{"formula": "YPt2Ge2", "sg": "I4/mmm, no. 139", "xc": "r2SCAN+rVV10", "calculated energy gap [eV]": 0.00}
{"formula": "LaLuS2F2", "sg": "C2/m, no. 12", "xc": "HSE06", "calculated energy gap [eV]": 3.18}
{"formula": "sodium zinc arsenate", "sg": "I-4, no. 82", "xc": "HSE12s", "calculated energy gap [eV]": 5.47}
{"formula": "AgInGeTeS3", "sg": "P1, no. 1", "xc": "HSE06", "calculated energy gap [eV]": 2.26}
{"formula": "yttrium orthoaluminate", "sg": "P3m1, no. 156", "case": "(0001) plane strained biaxially by -3%, remaining dimensions unchanged", "xc": "PBEsol", "calculated energy gap [eV]": 3.31}
{"formula": "bismuth indate", "sg": "Cm, no. 8", "xc": "HSE06", "calculated energy gap [eV]": 3.75}
{"formula": "Al8P4As3Sb", "sg": "P3m1, no. 156", "case": "-0.75% [11-20] uniaxial strain", "xc": "HSE06", "calculated energy gap [eV]": 0.85}
{"formula": "CrVO4-type indium phosphate", "xc": "SCAN", "calculated energy gap [eV]": 3.21, "experimental value": "band gap = 4.5 eV (orthorhombic)"}
{"formula": "Li2GeSe3", "sg": "Imm2, no. 44", "case": "(001) plane strained biaxially by +2%, remaining dimensions unchanged", "xc": "rSCAN", "calculated energy gap [eV]": 0.86}
{"formula": "Cu2Pt3", "sg": "P-3m1, no. 164", "xc": "LAK", "calculated energy gap [eV]": 0.00}
{"formula": "C11b Cr2Al", "sg": "I4/mmm", "case": "+1.6% biaxial strain in the (110) plane, other dimensions held", "xc": "HISS", "calculated energy gap [eV]": 0.00}
{"formula": "scheelite calcium tungstate", "xc": "revTPSS", "calculated energy gap [eV]": 4.21}
{"formula": "Al2In2PAs3", "sg": "C2/m, no. 12", "case": "+1.2% equibiaxial strain in (001)", "xc": "HSE06", "calculated energy gap [eV]": 0.00}
{"formula": "Ba6GeO8", "sg": "Fm-3m", "xc": "PBEsol", "calculated energy gap [eV]": 0.83}
{"formula": "V2Al", "sg": "Cmcm, no. 63", "case": "at 3 GPa", "xc": "LDA", "calculated energy gap [eV]": 0.00}
{"formula": "Pb3SnTe4", "sg": "R-3m, no. 166", "xc": "TASK", "calculated energy gap [eV]": 1.38}
{"formula": "MgTe", "sg": "P42/mnm", "xc": "B1WC", "calculated energy gap [eV]": 3.32, "experimental value": "MgTe (phase not stated): band gap = 3.49 eV"}
{"formula": "KInP2S6", "sg": "Imm2, no. 44", "xc": "HSE06", "calculated energy gap [eV]": 2.23}
{"formula": "In4Al3P4As3", "sg": "R3m, no. 160", "xc": "HSEsol+SOC", "calculated energy gap [eV]": 1.34}
{"formula": "A15 Ta3Au", "sg": "Pm-3n, no. 223", "xc": "rev-vdW-DF2", "calculated energy gap [eV]": 0.00, "experimental value": "band gap = 0 eV (A15, a metal, no gap)"}
{"formula": "CoSnCl6", "sg": "R-3, no. 148", "xc": "PBEsol", "remark": "doubtful: the gap is so narrow that the bands may be crossed or inverted", "calculated energy gap [eV]": 0.10}
{"formula": "Hf4TiS6Se4", "sg": "P3m1", "xc": "BEEF-vdW", "calculated energy gap [eV]": 0.29}
{"formula": "Sr3Sc2O5S", "sg": "P4/mmm, no. 123", "case": "+0.75% equibiaxial strain in (001)", "xc": "M08-HX", "calculated energy gap [eV]": 6.85}
{"formula": "Ag2CdGeS3Se", "sg": "Cm, no. 8", "xc": "HSE06", "calculated energy gap [eV]": 1.42}
{"formula": "ZnGa4P4S", "sg": "R3m, no. 160", "xc": "DD-PBE0", "calculated energy gap [eV]": 2.23}
{"formula": "TiZnAl", "sg": "P-6m2", "xc": "HSE06", "calculated energy gap [eV]": 0.00}
{"formula": "RbPbBr3", "sg": "Pnma", "xc": "HISS", "calculated energy gap [eV]": 3.93}
{"formula": "CoNiB2", "sg": "Pmn2_1, no. 31", "xc": "r²SCAN", "calculated energy gap [eV]": 0.00}
{"formula": "TiGe3C4", "sg": "P3m1, no. 156", "xc": "HSE06", "calculated energy gap [eV]": 1.42}
{"formula": "Ga5AlN4As2", "sg": "P3m1", "xc": "LDA", "calculated energy gap [eV]": 0.00}
{"formula": "Ga4PAsSb2", "sg": "I-4, no. 82", "xc": "M06-SX", "calculated energy gap [eV]": 1.44}
{"formula": "MoTiSiGe3", "sg": "C2", "xc": "rev-vdW-DF2", "calculated energy gap [eV]": 0.00}